## a-Hf2Si2O5N2, reaction Si-O + HF → Si-F + H-O of one molecule with one Si-O bond, at one 1.6 Å bond picked for a low transition state, with the attacked Si bonded to 3 O and 1 N, and the leaving O to 1 Si and 1 Hf at an angle of 137° to the bond, with the molecule beside it, before it reacts
r2SCAN+rVV10 results
remark: a learned potential made the glass; other bonds change too
q_Bader(attacked Si): 3.18 e
net Bader charge on the departing O: -1.49 e
q_Bader(F of the molecule): -0.79 e
Bader charge of the transferred hydrogen: 0.70 e

## WSi2 (#139), Ge replacing Si at a stacking fault with (110) fault plane, R = 1/4[1-11]
r2SCAN meta-GGA results
net atomic charge of Ge from Bader analysis, site nearest the fault plane: -0.19 e
d_min(Ge–X) at the site nearest the fault plane, X = any neighboring atom: 2.602 Å
Q_Bader(Ge), far from the fault: -0.19 e
distance between Ge and its closest neighboring atom, far from the fault: 2.608 Å
relaxation volume at a bulk-like site far from the fault plane: 2.4 Å3

## polar o-HfO2 with 3.12% of the cations replaced by Ba and 1.56% of the O sites left vacant as compensation, film orientation (111), biaxial strain -1%, one Hf31BaO63 SQS, switching path: uniform, via Pbcm, oxygen through the cation planes
DFT (PBEsol) results
remark: the same calculation in r2SCAN+rVV10 missed its lab check; real films switch at far lower fields
E_c,int from the path's maximum slope, forward direction: 19.2 MV/cm
intrinsic coercive field from the maximum slope of the switching path, backward: 21.4 MV/cm

## amorphous InGaZnO4 generated with a cooling rate of 270 K/ps, O atom (bonded to 1 Ga and 3 Zn at 1.97 to 2.03 Å), pristine, quenched model 4
HSE06 on r2SCAN geometries results
remark: such values missed their lab check; a learned potential made the glass
¹⁷O quadrupole coupling C_Q (eQV_zz/h): -2.12 MHz

## first intermediate in the aqueous cleavage of the Si-Ge bond of Si(GeH3)2F-GeH3 (a cluster model of SiGe) by water, 3 further explicit waters, in pure water, associative path; at this point: adduct
ωB97M-V/SMD//B3LYP-D4 results
WBI(Si–Ge_leaving): 0.94
IAO net charge q(Si) of the central atom: 0.74 e
IAO atomic charge on the departing Ge atom: 0.18 e
new-bond Si–O Wiberg index: 0.44

## surface reaction CH3CH2CH2CH3(ads) → CH3CH2CH2CH2(ads) + H(ads) on C49-TiSi2(021) with Si termination (lattice parameters a < c < b)
optB88-vdW//rev-vdW-DF2 results
remark: the same calculation in rev-vdW-DF2 missed its lab check
forward activation barrier from the adsorbed reactant: 1.64 eV
E_TS relative to the gas-phase reactant: 1.19 eV

## a-SiO2 with OH coverage of 4.1 nm⁻², C atom (in C9H24HfN3; bonded to 2 H, N and C; one of 3 alike) of the adsorbed product of the step O-H* + Hf(NEtMe)4 → O-Hf(NEtMe)3* + HNEtMe, 0.69 nm⁻² coverage
PBEsol ΔSCF on r2SCAN+rVV10 geometries results
remark: not checked against measurements; one small patch, and a learned potential made the glass; the surface is metastable, as it has a lower form; the product may have lower forms
XPS chemical shift of C 1s vs. C bonded to 2 H, N and C in Hf(NEtMe)4(g): 0.26 eV

## amorphous In-Ga-Zn-O (In:Ga:Zn = 1:3:2), O atom (bonded to 1 In and 3 Zn; 2.67 Å from the defect) at interstitial H (charge -1; as H on metal; nearest metals Zn at 1.8 Å, In at 1.9 Å, Ga at 2.7 Å, In at 3.2 Å and Ga at 3.2 Å)
LAK on r2SCAN geometries results
remark: such values missed their lab check; a learned potential made the glass; usually not the lowest form at this charge
¹⁷O quadrupole coupling C_Q (eQV_zz/h): -2.25 MHz

## anatase modification of TiO2, relaxed to zero stress
DFT (PBEsol) results
remark: the same calculation in r2SCAN+rVV10 missed its lab check; these methods wrongly put other TiO2 phases below rutile
total energy with respect to the rutile phase: -62.8 meV per formula unit

## B20 CoSi (#198), Zn substitutional on Co
DFT (PBEsol) results
remark: not checked against measurements
P_min, lowest principal value of the elastic dipole tensor P_ij (P > 0 for expansion): 7.0 eV
median of the three elastic dipole tensor eigenvalues (positive when the crystal tends to expand): 7.0 eV
elastic dipole tensor, max. principal value (> 0 for expansion): 10.3 eV

## Cu (#225), hafnium at a substitutional copper site at the extrinsic stacking fault on the (111) plane
RPBE on r2SCAN geometries results
remark: not checked against measurements
ΔE_seg (site adjacent to the fault plane, nearest position, negative = segregation favored): -0.048 eV

## CHCNCH on Ru(10-11)
rev-vdW-DF2 results
remark: this method missed its lab check
E_form (ref. CH4(g), NH3(g), H2(g)): 3.42 eV

## Al self-diffusion along the Σ5 (310)[001] symmetric tilt grain boundary in fcc Al
DFT (PBEsol) results
remark: the same calculation in r2SCAN missed its lab check
Al vacancy formation energy: 0.61 eV
Al self-interstitial atom formation energy: 0.37 eV

## gas-phase protolysis Ru(CH3)Cp(CO)2 + CH3OH → Ru(CH3O)Cp(CO)2 + CH4
transition-state theory with Eckart tunneling on ωB97M-V//ωB97X-D3(BJ) results
remark: this method missed its lab check on rates
log10 P_rxn (per collision, T = 100 °C, high-pressure limit): -34.2
log10 P_rxn (per collision, T = 200 °C, high-pressure limit): -28.1
log10 P_rxn (per collision, T = 300 °C, high-pressure limit): -24.1
log10 P_rxn (per collision, T = 400 °C, high-pressure limit): -21.2

## β-Ga2O3 (space group C2/m) doped with 3.2×10²¹ cm⁻³ B (8.33% substitution on the Ga sublattice), periodic supercell, dopant charge state q = 0, site next to 4 O, undoped r2SCAN cell parameters, SOC not included
HSE06 on r2SCAN geometries results
remark: not checked against measurements
change in VBM energy due to doping, with the host atom cores as reference: -0.024 eV
Bloch spectral weight of the VB edge: 77 %
B contribution to the valence band maximum: 0.0 %
doping-induced conduction band edge shift (aligned at the host cores): 0.134 eV
spectral weight retained by the conduction band edge: 94 %
fraction of the conduction band edge state on boron: 1.0 %

## neutral Co atom interacting with a neutral Cs atom in vacuum, head-on approach along the lowest potential curve found, at the stated c.m. energy
scalar-relativistic ωB97M-V results
remark: not checked against measurements
closest-approach distance at 1000 eV: 0.629 Å
closest-approach distance at 3000 eV: 0.4518 Å

## AlMe3 adsorbed on fluorinated α-Al2O3(0001), with 15.3 bridging F per nm², molecularly adsorbed at 0.73 per nm²
r2SCAN+rVV10 results
remark: not checked against measurements; counts from the monomer, though the vapour can be largely dimers
E_ad (negative values indicate attraction to the surface): -0.40 eV

## wurtzite AlN containing 4.17 at.% boron relative to total cations, film orientation (0001), +3% biaxial strain, Al46B2N48 simulation cell, one quasi-random structure
r2SCAN+rVV10 results
remark: not checked against measurements
a-axis lattice constant: 3.175 Å
lattice constant c: 4.849 Å

## the reactant complex of the gas-phase oxidative addition Ir(MeCp) + HCl → IrH(MeCp)Cl, triplet
ωB97M-V//ωB97X-D3(BJ) results
remark: not checked against measurements; strong spin-orbit coupling is left out
relative enthalpy ΔH at 298 K (isolated reactants taken as zero): -83.7 kJ mol⁻¹

## clean Ge(001)-2×1, reaction BH3(g) → BH2* + H* (dissociative adsorption; BH2 goes to the Sn atom and H to the Ge atom) at the two atoms of one dimer (bare Ge and bare Sn), 2.56 nm² cell
transition-state theory on r2SCAN+rVV10 results
remark: this method missed its lab check on barriers; the adsorbed state is at another site
log10 of the rate constant in s⁻¹ from the adsorbed state at 300 °C: 8.9
log10 of the rate constant in s⁻¹ from the adsorbed state at 400 °C: 9.5
log10 of the rate constant in s⁻¹ from the adsorbed state at 500 °C: 10.0

## gaseous NiF(dmamp), name: (1-dimethylamino-2-methyl-2-propoxo)fluoronickel
binary-encounter-Bethe (BEB) theory on Hartree-Fock orbitals with an ωB97M-V threshold results
remark: not checked against measurements; its ionization threshold is unsure; Hartree-Fock's electronic state may differ from DFT's
peak electron-impact total ionization cross section (TICS): 21.1 Å²
electron kinetic energy at the ionisation cross-section peak (E_peak): 91 eV

## the gas-phase dissociative electron attachment e⁻ + SnHEt → SnEt⁻ + H
ωB97M-V//ωB97X-D3(BJ) results
remark: not checked against measurements
thermochemical threshold at 0 K: 1.74 eV

## H interstitial in 2:1:1 (In:Ga:Zn) amorphous In-Ga-Zn oxide, q = +1, hydroxyl site: O coordinated by Ga (1.94 Å), Zn (2.19 Å), Zn (2.31 Å), next O 2.35 Å away from H
r2SCAN meta-GGA results
remark: a learned potential made the glass; this method's wavenumbers just missed their lab check
O-H stretching mode frequency (harmonic): 3633 cm⁻¹
r(O–H): 0.973 Å
Bader net charge on hydrogen: 0.60 e

## clean TiN (100) facet, reaction [CH3O]* + Ru(EtCp)2 → EtCp* + [CH3O]Ru(EtCp)* (Ru(EtCp)2 = bis(ethylcyclopentadienyl)ruthenium) at a full inhibitor layer of trimethoxy(phenyl)silane (bound by SiPh(OMe)3 → SiC8H11O2* + CH3O*; 1.1 per nm²), less one molecule per cell,, 1.78 nm² supercell
r2SCAN+rVV10 results
remark: not checked against measurements
reaction energy to the adsorbed products, relative to the separated reactants: 0.48 eV